Computed values

Ru (0001), bare, reaction [CH3O3S]* + HfCl4 → Cl* + [CH3O3S]HfCl3* at a full inhibitor layer of methanesulfonic acid (bound by MeSO3H → CH3SO3* + ½ H2; 5.7 per nm²), less one molecule per cell,, 1.57 nm² supercell | rev-vdW-DF2//r²SCAN+rVV10 (remark: not checked against measurements) | reaction energy (from the separated reactants to the adsorbed products): -1.90 eV
bixbyite In2O3 (space group Ia-3, no. 206), carbon-nitrogen pair (C(O)–N(O)), charge +3, C1 symmetry, local vibrational mode: the 3rd highest of 7 | HSE06 at r²SCAN's lattice (remark: its lab check passed, but had no case like this) | harmonic wavenumber: 1036 cm-1
amorphous Al2O3 with 7.2 F/nm², reaction Al* + 3 F* + 2 HCOOH(g) → Al vacancy + AlF(HCOO)2(g) + 2 HF(g) at a top Al atom (originally bonded to 2 O and 2 F), 1.11 nm² surface cell | rev-vdW-DF2//r²SCAN+rVV10 (remark: r2SCAN+rVV10 missed its lab check on which materials etch; one patch of a glass that a learned potential made; the surface is metastable, as it has a lower form) | overall reaction energy per atom removed: 2.68 eV
the gas-phase dissociation Zr(NH2)(NMe2) → Zr(NMe2) + NH2 | r²SCAN-D4//ωB97X-D3(BJ) (remark: not checked against measurements; a ground state's spin is unsure) | bond dissociation energy at 0 K: 4.31 eV
the reaction CH3CH2CH2* → CH3CHCH2* + H* on Si-terminated NiSi2(111) | rev-vdW-DF2 (remark: not checked against measurements) | reaction energy (each species adsorbed separately): 0.52 eV
gaseous SiMe2(dmae), name: (2-dimethylaminoethoxo)dimethylsilicon | ωB97M-V//ωB97X-D3(BJ) (remark: not checked against measurements) | adiabatic electron affinity: 1.04 eV
gas-phase reaction SiMe3(NHSiMe3) + NH3 → SiMe2(NH2)(NHSiMe3) + CH4 | ωB97M-V//PBE0-D3(BJ) in PySCF | reaction enthalpy at 298 K: -67.2 kJ/mol
(31-40) 180° domain wall in wurtzite CuBr, IDB* inversion domain boundary, kinks every 3½ unit cells, wall step by motion of these kinks, biaxial strain of +3% normal to the c axis | r²SCAN+rVV10 (remark: not checked against measurements) | wall energy: 18.4 mJ/m² | barrier for the whole wall to move one step: 20.4 mJ/m² | field that removes the barrier for the whole wall to move at 0 K: 19 MV/cm | change in polarization across the wall: 53.6 μC/cm²
4H-SiC (space group P63mc), interstitial Rh, net spin 1 μB at charge 0 and 0 μB at charge -1 | DFT-HSE06 (remark: such energies were too low in their lab check) | vertical emission energy if radiative (electron capture at charge 0): 0.87 eV | vertical photoionization energy (electron release from charge -1): 2.22 eV | vertical emission energy if radiative (hole capture at charge -1): 0.92 eV | vertical photoionization energy (hole release from charge 0): 2.27 eV
H3O⁺-assisted Si–O bond cleavage by HF in the low-k organosilicate cluster model Si(CH3)(OH)2-OSiH3 in aqueous solution, 3 additional explicit water molecules, 1 M preassociated etchant, associative pathway | PBE0-D3(BJ)/SMD//B3LYP-D4 (remark: this method missed its lab check) | Gibbs energy of the reactant complex relative to the separated reactants (25 °C): 21.5 kJ/mol | Gibbs energy of the first transition state relative to the separated reactants (Si-F forms and 3 H transfers, 25 °C): 65.0 kJ/mol | Gibbs energy of the first intermediate relative to the separated reactants (adduct, 25 °C): 29.4 kJ/mol | Gibbs energy of the second transition state relative to the separated reactants (H transfer, 25 °C): 53.5 kJ/mol | Gibbs energy of the second intermediate relative to the separated reactants (adduct, 25 °C): 52.9 kJ/mol | Gibbs energy of the product complex relative to the separated reactants (25 °C): 5.6 kJ/mol
amorphous phase of In-Ga-Zn-O with 4:2:3 cation stoichiometry, In atom (bonded to 5 O; 3.98 Å from the defect) at interstitial H (charge +1; as a hydroxyl; nearest metals Ga at 2.3 Å, Zn at 2.4 Å, Ga at 2.8 Å, In at 3.1 Å and Zn at 3.2 Å) | HSE06 on r²SCAN geometries (remark: such values missed their lab check, which had only other elements; a learned potential made the glass) | quadrupole coupling C_Q of ¹¹⁵In: 169 MHz
reaction TiCpCl3* + H* → TiCpCl2* + HCl* on Al-terminated γ-TiAl(110) | rev-vdW-DF2 (remark: this method puts whole depositions too far uphill) | reaction energy (each species adsorbed separately): 0.79 eV
wurtzite GaN (space group P63mc), vacancy of Ga next to a vacancy of N, charge +1, spin 1/2, about C1 symmetry, nucleus: Ga with 4 N at 1.92 to 1.95 Å, 1.92 Å from the atom with the most spin | DFT-HSE06 (remark: the isotropic part lacks core polarization) | isotropic ⁶⁹Ga hyperfine coupling a: -109 MHz | axial ⁶⁹Ga hyperfine coupling b (A∥ = a + 2b): 1.29 MHz
SiH2(NSi2H6)⁻ + H dissociation channel of electron attachment to an isolated SiH3(NSi2H6) molecule | r²SCAN-D4//ωB97X-D3(BJ) (remark: not checked against measurements) | thermochemical threshold energy at 0 K: 2.07 eV
cleavage of the AlF2–I bond in gas-phase AlF2I | B2GP-PLYP-D3(BJ)//ωB97X-D3(BJ) (remark: not checked against measurements) | bond dissociation energy at 0 K: 3.45 eV
PdTeI (space group P4_2/mmc, no. 131), after r2SCAN structural relaxation | r²SCAN + spin-orbit coupling + Boltzmann transport with a constant mean free path (remark: the same calculation in r2SCAN missed its lab check; without dispersion, so weakly bound layers or chains may lie too far apart; so anisotropic that a polycrystal's value can lie far from the mean; numerically unsure, as it hardly conducts in one direction) | ordinary weak-field Hall coefficient at 295 K (negative if electron-like) (field along a): -4.77 ×10⁻¹⁰ m³/C | ordinary weak-field Hall coefficient at 295 K (negative if electron-like) (field along c): -197 ×10⁻¹⁰ m³/C | ordinary weak-field Hall coefficient at 295 K (negative if electron-like) (averaged over directions): -69.0 ×10⁻¹⁰ m³/C
gas-phase reaction SiCl4 + H2S → SiCl3(SH) + HCl | CCSD(T)//PBE0-D3(BJ) (remark: not checked against measurements; the barrier from the reactants' complex may be much higher) | activation enthalpy at 298 K (one step, from separated reactants): 169.1 kJ/mol
Al-terminated θ-CuAl2(110) / 7 atomic planes of Ta-terminated rock-salt TaN(111) / Al-terminated θ-CuAl2(110) junction, bottom-up layer order, 3:7:3 surface meshes in the common cell, largest strain 2.1%, in-plane misorientation of close-packed rows 17° between layers 1 and 2 and 17° between layers 2 and 3 | r²SCAN + Landauer transport (remark: this method missed its lab check on sharp joins of pure metals; an idealized interface; may not be converged; a lower structure may exist) | specific resistance: 3.45 fΩ m² | mean electron reflection probability: 75.5 % | Landauer conductance per area: 0.2189 ×10¹⁵ S/m²
N dangling bond (back-bonded to two Si) near the SiO2/Si3N4 interface, 6.0 Å deep in a-Si3N4, measured from interface 2 | DFT-HSE06 (remark: one site in one model; the glass itself may hold the carrier; this method missed its lab check) | transition level above valence band of amorphous Si3N4 (+1/0): 0.17 eV | transition level below conduction band of amorphous Si3N4 (+1/0): 4.27 eV | transition level above valence band of amorphous SiO2 (+1/0): 2.51 eV | transition level below conduction band of amorphous SiO2 (+1/0): 4.96 eV
β-Ga2O3, tungsten at the gallium position, 4i Wyckoff site, 6 O neighbours, mean distance 2.00 Å | DFT-r2SCAN (remark: the spin is unsure) | unpaired electrons (charge +3): 0.0 | unpaired electrons (charge +2): 1 | unpaired electrons (charge +1): 2 | unpaired electrons (charge 0): 3 | local moment on the W atom (charge +2, in its PAW sphere): 0.87 μB | local moment on the W atom (charge +1, in its PAW sphere): 1.72 μB
Co(CO)3(NO) adsorbed on Co/Si-terminated CoSi(100) | optB88-vdW//rev-vdW-DF2 (remark: the same calculation in rev-vdW-DF2 missed its lab check; a pose with a barely broken bond is lower; some starts fell apart, so it may be short-lived) | adsorption energy (negative if bound): -1.93 eV | formation energy (against Co(s), CH4(g), H2O(g), NH3(g) and H2(g)): 6.30 eV
[B(C2H3O2)(OH)3]- in aqueous media, tetrahedral, singlet, ligand bound by 1 carboxyl O; ligand, in any protonation state: acetate | B3LYP-D4/C-PCM with 12 explicit outer waters | mean bond length from B to the ligand's carboxyl O: 1.561 Å | mean bond length from B to hydroxide: 1.456 Å | number of hydrogen bonds donated to the outer waters: 3 | number of hydrogen bonds accepted from the outer waters: 6
amorphous phase of In-Ga-Zn-O with 2:2:1 cation stoichiometry, In atom (neighbours O at 2.12, 2.13, 2.18, 2.20 and 2.34 Å; H at 1.86 Å; nearest metal In at 3.04 Å; 1.86 Å from the defect) at interstitial H (charge -1; as H on metal; nearest metals In at 1.9 Å, In at 2.0 Å, Ga at 2.6 Å, Ga at 3.1 Å and In at 3.1 Å) | LAK on r²SCAN geometries (remark: such values missed their lab check, which had only other elements; a learned potential made the glass; usually not the lowest form at this charge) | quadrupole coupling C_Q of ¹¹⁵In: -119 MHz | field-gradient asymmetry η: 0.36
dissociation of adsorbed (CH3)3CNH2 into adsorbed (CH3)3CNH and H on Mo(110) | harmonic transition-state theory on r²SCAN+rVV10//rev-vdW-DF2 (remark: the same calculation in rev-vdW-DF2 missed its lab check on barriers) | log10 of the forward rate constant in s⁻¹ (200 °C): 7.2 | log10 of the forward rate constant in s⁻¹ (300 °C): 8.2 | log10 of the forward rate constant in s⁻¹ (400 °C): 8.9 | log10 of the backward rate constant in s⁻¹ (300 °C, per site at unit coverages): -0.9 | log10 of the reaction probability per collision from the gas (300 °C): 0.0